First-principles data

Crystal & Space group & System & Functional & Remark & Result \\
\hline
Na2PbOTe & P4/mmm, tetragonal & on the lattice of Na2CdOTe & r2SCAN & - & reflectance at 589 nm 32.55 %; extinction coefficient at 589 nm 1.199; refractive index at 193 nm 1.593 \\
Ti3MoCu2 & P-3m1, trigonal & - & r2SCAN & - & volume 15 Å³/atom \\
BaZnSi & P63/mmc, hexagonal & - & PBEsol & - & energy of formation -0.4 eV/atom \\
Ta3Ga & Pm-3n, cubic & - & rSCAN & - & volume 17 Å³/atom \\
ZrMoS4 & R3m & - & r2SCAN+D3(BJ) & without LO-TO splitting & top optical phonon 433 cm-1 \\
CaZnSi & P63/mmc & - & PBEsol+U & - & density of states within about 0.2 eV of the Fermi level 0.246 states/eV per atom \\
ordered MnSe0.125Te0.875 & P3m1, trigonal & on the lattice of Zn8SeTe7 & r2SCAN & - & net moment 2.5 μB/atom \\
Fr2MoCuI6 & Fm-3m & at 1 GPa & BEEF-vdW & not the ground state & lowest optical phonon at the zone centre (negative if imaginary) -25.81 cm⁻¹ \\